Computed values

Crystal & System & Method & Remark & ε∞,⊥ & ε∞ parallel to c \\
\hline
wurtzite-structure AlN with 18.8% cation-site occupancy by silicon and 6.25% charge-compensating metal-site vacancies & zero pressure, one Al36Si9N48 SQS & PBEsol & the same calculation in r2SCAN+rVV10 missed its lab check & 4.54 & 4.75 \\
AlN (wurtzite), Mg content 25% and Sn content 25% of cation sites & zero pressure, one Al24Mg12Sn12N48 SQS & HSE06 & the same calculation in r2SCAN+rVV10 missed its lab check & 4.75 & 4.93 \\
wurtzite AlN with Zr on 6.25% of the cation sites and compensating vacancies on 2.08% of the cation sites & (0001) film at 0% biaxial strain, one quasi-random Al44Zr3N48 cell & LDA & the same calculation in r2SCAN+rVV10 missed its lab check & 4.75 & 5.00 \\
wurtzite-structure ZnO with 4.17% cation-site occupancy by gallium and 2.08% charge-compensating metal-site vacancies & zero pressure, one Zn45Ga2O48 SQS & LDA & the same calculation in r2SCAN+rVV10 missed its lab check & 4.96 & 5.01 \\
GaN (wurtzite), Li content 4.17% and Zr content 8.33% of cation sites & zero pressure, one Ga42Zr4Li2N48 SQS & PBEsol & the same calculation in r2SCAN+rVV10 missed its lab check & 6.13 & 6.34 \\
GaN (wurtzite), Zn content 4.17% and Ta content 2.08% of cation sites & zero pressure, one Ga45Zn2TaN48 SQS & HSE06 & the same calculation in r2SCAN+rVV10 missed its lab check & 5.17 & 5.33 \\
wurtzite AlN doped with 4.17% B on the cation sites & zero pressure, one Al46B2N48 SQS & r2SCAN+rVV10 & this method missed its lab check & 4.23 & 4.42 \\
wurtzite AlN with La on 33.3% of the cation sites & (0001) film at +1% biaxial strain, one quasi-random Al32La16N48 cell & PBEsol & the same calculation in r2SCAN+rVV10 missed its lab check & 6.67 & 6.61 \\
wurtzite Al0.75Sc0.25N with Lu on 4.17% of the cation sites & stress-free, one quasi-random Al34Sc12Lu2N48 cell & HSE06 & the same calculation in r2SCAN+rVV10 missed its lab check & 4.68 & 4.87 \\
wurtzite AlN doped with 33.3% Y on the cation sites & film orientation (0001), +3% biaxial strain, Al32Y16N48 simulation cell, one quasi-random structure & r2SCAN & the same calculation in r2SCAN+rVV10 missed its lab check & 5.19 & 5.27 \\
wurtzite Al0.83Sc0.17N with Lu on 8.33% of the cation sites & stress-free, one quasi-random Al36Sc8Lu4N48 cell & LDA & the same calculation in r2SCAN+rVV10 missed its lab check & 5.17 & 5.43 \\
wurtzite-structure AlN with 6.25% cation-site occupancy by silicon and 2.08% charge-compensating metal-site vacancies & film orientation (0001), -3% biaxial strain, Al44Si3N48 simulation cell, one quasi-random structure & r2SCAN & the same calculation in r2SCAN+rVV10 missed its lab check & 4.13 & 4.39 \\
wurtzite AlN doped with 41.7% Sc on the cation sites & film orientation (0001), +1% biaxial strain, Al28Sc20N48 simulation cell, one quasi-random structure & PBEsol & the same calculation in r2SCAN+rVV10 missed its lab check & 5.64 & 6.05 \\
wurtzite ZnO doped with 16.7% Be on the cation sites & zero pressure, one Zn40Be8O48 SQS & LDA & the same calculation in r2SCAN+rVV10 missed its lab check & 4.40 & 4.50 \\
wurtzite GaN doped with 8.33% Lu on the cation sites & zero pressure, one Ga44Lu4N48 SQS & r2SCAN & the same calculation in r2SCAN+rVV10 missed its lab check & 5.51 & 5.68 \\
wurtzite AlN doped with 16.7% In on the cation sites & zero pressure, one Al40In8N48 SQS & PBEsol & the same calculation in r2SCAN+rVV10 missed its lab check & 4.99 & 5.23 \\